[r2SCAN] monoclinic Li47TcO23N [Pm]: density = 2.37 g/cm³, cohesive energy = 3.83 eV/atom
[r2SCAN+rVV10] hexagonal Mg4W3Mo2N10H2 [P63/mmc]: formation energy = -1.00 eV per atom
[r2SCAN] orthorhombic W2B3 [Pnma]: shear modulus = 264 GPa, Young's modulus = 631 GPa
[r2SCAN] LiMgZnAlS4 [Pc]: calculated least direct gap = 4.10 eV
[r2SCAN, from the Fermi surface] orthorhombic MoReIr2 [Pmm2]: mean plasma frequency = 6.28 eV
[r2SCAN] KHf4Zr2N7 [R-3m]: magnetic moment = 0.00 μB per atom
[r2SCAN+rVV10] monoclinic Zn(N3)2 [C2]: formation energy = 0.35 eV per atom; vs measured: Zn(N3)2 (phase not stated): formation enthalpy 52 kcal/mol (298.15 K)
[r2SCAN] rhombohedral CmBO3 [R-3c]: formation energy = -3.15 eV per atom
[r2SCAN] rhombohedral Tl2(CN2)3(01-12) [R-3c]: ionization energy = 6.47 eV
[r2SCAN+rVV10] monoclinic Ca3GeSe2S2 [Cm]: shear modulus = 31 GPa, Young's modulus = 77 GPa
[r2SCAN] tetragonal MgGaAlSnN4 [P-421c]: shear modulus = 87 GPa, Young's modulus = 220 GPa
[r2SCAN] rhombohedral Li23Zr12N23 [R3], neutral missing nitrogen atom (v_N), N-rich: formation energy = 4.18 eV
[r2SCAN+rVV10] orthorhombic Hg3Cd2Be5Te10 [Pna21]: shear modulus = 24 GPa, Young's modulus = 63 GPa
[r2SCAN] Sc2Co2Sn [P4/mbm] (remark: the magnetic order is undecided): largest atomic moment = 1.45 μB, magnetisation = 0.00 T, size of the spin polarisation at Fermi level = 0.00 %, lead of parallel spins over the best other order = -2 meV per magnetic atom
[r2SCAN] rhombohedral Li7TaO6 [R3]: volume = 9.2 Å³ per atom
[HSE06] Sm3AsS3 [R3c] (remark: 4f levels left out): calculated least direct gap = 1.28 eV, calculated band gap with spin-orbit coupling = 1.22 eV
[r2SCAN] hexagonal Ba3GaN3 [P63/m]: shear modulus = 22 GPa, Young's modulus = 57 GPa
[r2SCAN+rVV10] monoclinic WTeS [Cm]: shear modulus = 27 GPa, Young's modulus = 67 GPa
[r2SCAN+rVV10] monoclinic PaOI3(001) [C2/m]: surface energy = 0.11 J/m²
[r2SCAN] rhombohedral YGaF6 [R-3]: electronic permittivity by r2SCAN = 2.17
[r2SCAN] cubic AlBF6 [Fm-3m]: magnetic moment = 0.00 μB per atom
[r2SCAN] monoclinic Ga8Al7Ge2SiAs14 [Cm]: bulk modulus = 73 GPa
[HISS] ZnBe4S5 [P21]: calculated band gap by HISS = 5.06 eV, calculated excess of the least direct gap over the band gap by HISS = 0.33 eV
[r2SCAN] orthorhombic Y6Ge4SiTe [Cmcm]: mean linear thermal expansion at 300 K in the full quasi-harmonic approximation by r2SCAN = 13.3 10⁻⁶/K, share of the positive part of the expansion at 300 K that modes with a negative Grüneisen parameter cancel, by r2SCAN = 0.00 %
[HSE06] monoclinic K2Cu2HfTe4 [C2/m]: calculated band gap = 0.11 eV
[r2SCAN] CoGa2S4 [I-4]: magnetic moment = 0.00 μB per atom
[r2SCAN] orthorhombic Ti6Nb2N8Te [Cmmm]: formation energy = -1.57 eV per atom
[r2SCAN] orthorhombic LiSiB6 [Imma]: shear modulus = 148 GPa, Young's modulus = 340 GPa
[r2SCAN] trigonal Ca2Hg3CdO6 [P-3m1]: density = 7.26 g/cm³, energy above competing phases = 1 meV/atom, cohesive energy = 3.54 eV/atom
[r2SCAN] tetragonal CsRbTaVN4 [I-4]: formation energy = -1.02 eV per atom
[r2SCAN] tetragonal Pt7Cu2Zn11 [P4/mmm]: shear modulus = 60 GPa, Young's modulus = 161 GPa
[r2SCAN] CsNb4O10 [Cm]: elongation of the equilibrium shape = 1.17, flatness of the equilibrium shape = 4.48, share of the equilibrium shape on its main form of face = 68 %, mean surface energy of the equilibrium shape = 0.26 J/m², formation energy of a 5 nm particle = -2.730 eV per atom, sphericity of the equilibrium shape = 0.63